Computed values

ZrBr4 [P2/c]; DFT (LDA) (remark: doubtful); me* 2.56 mₑ
TaNb2CN2 [Immm]; DFT-PBE; formation energy per atom -0.87 eV/atom
In₂AlGaN₄ [Pm]; DFT-PBE; mass per unit volume 5.908 g cm⁻³; mean nearest-neighbour (NN) spacing 1.982 Å; cell length a 5.414 Å; b-axis lattice constant 3.355 Å; c 5.917 Å; lattice angle β of the conventional cell 90.23 °
ZrSnSe₄ [P2/m]; PBE+D3(BJ); density of electronic states g(E) within roughly 0.4 eV on either side of the Fermi level 0.246 states/eV per atom
In₃Ga₂As₅ [Imm2], (1 0 0) facet, d_slab = 4.2 Å; DFT-PBEsol; ionization potential (IP) 5.19 eV
In₂SeS [P3̄m1]; SevenNet-0+D3(BJ) (machine-learned potential); mean atomic volume 28.0 Å^3/atom
Cu₂ZnO₄ [Fddd], Cd_Cu center, 1 out of 8; DFT-PBE; substitution energy 0.36 eV
NbVAsP [Imm2]; DFT-PBE; cell length a 3.323 Å; b-axis lattice constant 3.337 Å; c 11.30 Å; mass per unit volume 6.618 g cm⁻³; mean nearest-neighbour (NN) spacing 2.500 Å; min. internuclear distance 2.486 Å
Zr₂Ti₃N₅ [C2/m]; SevenNet-l3i5 (machine-learned potential); G_Hill 138.1 GPa; Hill-averaged Young's modulus 352.8 GPa; Poisson's ratio (Voigt–Reuss–Hill average) 0.277; speed of sound (longitudinal, polycrystalline) 8.523 km s⁻¹; transverse sound velocity vt of the polycrystalline aggregate 4.732 km s⁻¹; Debye temperature from elastic constants 712.9 K
CsRbGa₂S₄ [C2], (1 0 0) facet, d_slab = 7.1 Å; PBE+D4; electron affinity (EA) 1.73 eV
Th₃Au₄ [R3̄], V_Au[0] center (site 3 of 3), 28-atom simulation cell, Au-rich chemical potentials; PET-OMat-S (machine-learned potential); energy of formation 1.86 eV
NaCl-type AgCl, (1 1 0) facet, d_slab = 15.4 Å; DFT-PBEsol; surface energy γ 0.38 J/m2
CuIr [P4/mmm]; DFT (LDA); computed energy band gap 0.00 eV
Cu [Fm-3m], (110) surface, 7.6 Å film; revPBE (remark: doubtful: it includes the strain energy of another functional's geometry); surface energy γ 1.40 J/m2; vs lab value: Cu (Fm-3m): mean surface energy 1.65 J/m²
vacancy-ordered double perovskite Rb₂TeCl₆, Clᵢ[0] center, periodic cell with 36 atoms; TPSS; total magnetization of the cell 1 μ_B; maximum local spin moment 0.371 μ_B
As₃SbSe₃Te₃ [P1], Sn_As center (next to 3 Se and 3 Te), 1 out of 9; DFT (LDA); computed HOMO-LUMO energy gap ΔEHL 0.000 eV
HfTi₃Si₄ [Pm]; DFT-r2SCAN; density of electronic states g(E) within roughly 0.4 eV on either side of the Fermi level 0.361 states/eV per atom
NbSiAs [P4/nmm]; DFT-r2SCAN; density of electronic states g(E) within roughly 0.4 eV on either side of the Fermi level 0.220 states/eV per atom
ScCdSn [P6̄2m]; DFT-PBE; density of electronic states g(E) within roughly 0.4 eV on either side of the Fermi level 0.765 states/eV per atom
HfZrSi₂ [Pmn2₁], V_Hf[0] center, 32-atom supercell, referenced to the pure elements; PET-MAD-S 1.6 (machine-learned potential); energy of formation 3.45 eV
Hg₄ZnTe₅ [Cm], V_Te[0] center (site 4 of 5), 30-atom supercell, referenced to the pure elements; PET-MAD-S 1.6+D3(BJ) (machine-learned potential); energy of formation 2.21 eV
SnGe₂Si₂ [Cm], V_Si[0] center (next to 3 Ge and 1 Si), 30-atom supercell, referenced to the pure elements; DFT-r2SCAN (remark: doubtful: it includes the strain energy of another functional's geometry); energy of formation 2.32 eV
HfZrCN [R3m], Nᵢ[0] center, 28-atom supercell, referenced to the pure elements; DFT-PBE; energy of formation 2.53 eV
LiC [Immm], Al_C center, 1 out of 16; PW91; total magnetization of the cell 0.995 μ_B; maximum local spin moment 0.124 μ_B
SrZn2AsSb [P3m1], (11-20) surface, 6.5 Å film; DFT-PBEsol; electron affinity (EA) 3.26 eV
InGaAsBi [R3m], (112̄0) facet, d_slab = 8.8 Å; DFT-r2SCAN; ionization potential (IP) 4.63 eV
Zn₄Se₃S [Pm3̄m]; DFT (LDA); mean atomic volume 17.3 Å^3/atom
2H-Ge, (101̄1) facet, 17.1 Å film with H-terminated surfaces; DFT (LDA); computed minimum vertical band gap 0.318 eV
CuZnO2, (110) film, about 8 Å thick ({110} on the underlying tetragonal axes), with Pb for the outermost Cu; optB88-vdW (remark: doubtful: the run may have ended in a false, metastable or unconverged electronic or spin state); ionization potential (IP) 4.41 eV
Si3C [R3m], (11-20) surface, 6.8 Å film; DFT (LDA) (remark: doubtful: it includes the strain energy of another functional's geometry); surface energy γ 1.28 J/m2
W₃TeSe₅, 2D slab; DFT-r2SCAN; average in-plane Young's modulus Y2D 117.0 N/m
massicot (PbO), Ag_Pb center, 1 out of 16; rVV10; total magnetization of the cell 1 μ_B; maximum local spin moment 0.280 μ_B